bare Si(001)-2×1, band of the antisymmetric Si-Cl stretch of Cl bonded to Si (one mode per cell) at the reacting site after the step SiH2Cl2(g) → SiHCl2* + H* (at the two atoms of one dimer (bare Si and bare Ge)), 2.4 nm² surface cell by r2SCAN+rVV10 (remark: the product may have lower forms) → harmonic wavenumber 569 cm-1
amorphous SiO₂ with a surface OH density of 4.1 nm⁻², band of the bend of OH bonded to Si (mixed with the Si-O stretch of OH bonded to Si; motion of the slab's own bonds; one mode per cell) at the reacting site after the step O-H* + SiCl4 → O-SiCl3* + HCl, 1.5 nm² surface cell by rev-vdW-DF2 (remark: such values missed their lab check in r2SCAN+rVV10; one small patch, and a learned potential made the glass; the product may have lower forms; less sure, as it couples to atoms that were held) → harmonic wavenumber 939 cm-1
OH-covered monoclinic HfO₂(-111) (2.3 terminal OH nm⁻², 2.3 bridging OH nm⁻²), band of the bend of OH bonded to two Hf (the lower in wavenumber of 2 such; one mode per cell) at the reacting site before the step O-H* + SiMe2(NMe2)2 → O-SiMe2(NMe2)* + HNMe2, 1.3 nm² surface cell by rev-vdW-DF2 (remark: such values missed their lab check in r2SCAN+rVV10) → harmonic wavenumber 947 cm-1
β-phase Si₃N₄ (0001) surface with areal densities of 6.0 NH₂/nm² and 6.0 NH/nm², gain peak (mostly the scissor of NH2 bonded to Si; the lower in wavenumber of 2 such) in the infrared difference spectrum (after less before, reacting groups only, field normal to the surface, 20 cm-1 line width) of the step N-MoF5* + NH3 → N-MoF4(NH2)* + HF (earlier: MoF6 binds at N-H and loses F as HF; one surface proton had also moved), 1.5 nm² surface cell by r2SCAN+rVV10 (remark: such values missed their lab check in r2SCAN+rVV10; the product may have lower forms) → harmonic wavenumber 1531 cm-1
hydroxylated (1-102) surface of α-Al₂O₃ at OH coverages of 4.1 nm⁻² (terminal) and 4.1 nm⁻² (bridging), band of the bend of OH bonded to three Al (the higher in wavenumber of 2 such; 5 modes per cell), 1.2 nm² surface cell by rev-vdW-DF2 (remark: such values missed their lab check in r2SCAN+rVV10) → harmonic vibrational frequency (intensity-weighted average) 1239 cm-1
4H-SiC (space group P63mc), P on Si's site next to interstitial N, 4H polytype, charge 0, Cs symmetry, local vibrational mode: the 2nd highest of 3 by RPBE at r2SCAN's lattice (remark: may lie within the host's longitudinal optical band) → harmonic wavenumber 983 cm-1